DFT results

[PBEsol on HSE06 geometries] rutile GeO2 (P42/mnm), N on O's site next to a vacancy of O, charge 0, spin 1/2, about C2v symmetry, nucleus: N with 3 Ge at 1.80 to 1.88 Å, part of the defect, 4.37 Å from the atom with the most spin (remark: this charge is never the stable one): isotropic ¹⁴N hfcc = 42.8 MHz, nitrogen-14 anisotropic hyperfine parameter (A∥ − a)/2 = 3.23 MHz, ¹⁴N nuclear quadrupole coupling constant = -5.21 MHz, ∫(ρ↑ − ρ↓) dV over the atom's Voronoi cell = 0.071 electrons
[DFT-HSE06] wurtzite AlN (P63mc), Au(Al), charge +1, spin 3/2, about C3v symmetry, nucleus: N with 4 Al at 1.87 to 1.90 Å, 4.8 Å from the atom with the most spin, mean of 6 alike: isotropic ¹⁴N hfcc = 0.76 MHz, nitrogen-14 anisotropic hyperfine parameter (A∥ − a)/2 = 0.54 MHz, ¹⁴N nuclear quadrupole coupling constant = -0.04 MHz, ∫(ρ↑ − ρ↓) dV over the atom's Voronoi cell = 0.026 electrons, l = 0 projected spin population in the atom's PAW sphere = 0.001 electrons, spin-up minus spin-down p occupation in the atom's PAW sphere = 0.020 electrons
[DD-PBE0 on HSE06 geometries] hexagonal GaN, N(i)-Ge(Ga), charge +1, spin 1/2, about C1 symmetry, nucleus: N with 4 Ga at 1.93 to 1.96 Å, 2.83 Å from the atom with the most spin: isotropic ¹⁴N hfcc = 9.43 MHz, nitrogen-14 anisotropic hyperfine parameter (A∥ − a)/2 = 2.12 MHz, ¹⁴N nuclear quadrupole coupling constant = -0.50 MHz, ∫(ρ↑ − ρ↓) dV over the atom's Voronoi cell = 0.040 electrons
[r²SCAN on HSE06 geometries] zinc-blende GaAs (F-43m), N on As's site next to S on As's site, charge 0, spin 1/2, about Cs symmetry, nucleus: N with 4 Ga at 2.04 to 2.08 Å, part of the defect, 2.08 Å from the atom with the most spin (remark: this charge is never the stable one; probably depends on the cell's size; in a test radical the isotropic part was over 25% off the all-electron value): isotropic ¹⁴N hfcc = 113 MHz, nitrogen-14 anisotropic hyperfine parameter (A∥ − a)/2 = 2.00 MHz
[DFT-HSE06] h-BN, Mg(B)-Mg(B), at the measured lattice, charge -1, spin 1/2, about C1 symmetry, nucleus: N with 3 B at 1.41 to 1.48 Å, 2.42 Å from the atom with the most spin (remark: this charge is never the stable one): isotropic ¹⁴N hfcc = 6.42 MHz, nitrogen-14 anisotropic hyperfine parameter (A∥ − a)/2 = 1.63 MHz, ¹⁴N nuclear quadrupole coupling constant = 0.55 MHz, quadrupole asymmetry parameter = 0.21, ∫(ρ↑ − ρ↓) dV over the atom's Voronoi cell = 0.022 electrons, l = 0 projected spin population in the atom's PAW sphere = 0.002 electrons
[DD-PBE0 on HSE06 geometries] beta-Si3N4, Rh(Si), charge -2, spin 3/2, about Cs symmetry, nucleus: N with 2 Si at 1.64 Å and 1 Rh at 2.04 Å, 2.04 Å from the atom with the most spin, mean of 2 alike: isotropic ¹⁴N hfcc = 5.85 MHz, nitrogen-14 anisotropic hyperfine parameter (A∥ − a)/2 = 1.38 MHz, ¹⁴N nuclear quadrupole coupling constant = -1.44 MHz, ∫(ρ↑ − ρ↓) dV over the atom's Voronoi cell = 0.133 electrons
[r²SCAN on HSE06 geometries] cubic Y2O3, V(Y)-N(O), charge -3, spin 1/2, on the Y site with 6 O at a mean 2.28 Å, about C1 symmetry, nucleus: N with 3 Y at 2.22 to 2.31 Å, part of the defect and with the most spin (remark: in a test radical the isotropic part was over 25% off the all-electron value): isotropic ¹⁴N hfcc = 40.0 MHz, nitrogen-14 anisotropic hyperfine parameter (A∥ − a)/2 = 36.3 MHz
[DD-PBE0 on HSE06 geometries] wurtzite ZnO (P63mc), Li(i)-N(O), charge +1, spin 1/2, about Cs symmetry, nucleus: N with 4 Zn at 1.96 to 2.18 Å, part of the defect and with the most spin: isotropic ¹⁴N hfcc = 21.0 MHz, nitrogen-14 anisotropic hyperfine parameter (A∥ − a)/2 = 33.1 MHz, ¹⁴N nuclear quadrupole coupling constant = 5.70 MHz, ∫(ρ↑ − ρ↓) dV over the atom's Voronoi cell = 0.728 electrons